{"compound": "monoclinic HfO₂", "system": "W_{Hf}–V_{O} complex, charge -1, spin 3/2, on the O site with 3 Hf at a mean 2.08 Å, about C1 symmetry, nucleus: W with 5 O at 2.02 to 2.68 Å, part of the defect and with the most spin", "method": "DD-PBE0 on HSE06 geometries", "site spin magnetisation (Voronoi-cell integration) [electrons]": 2.165}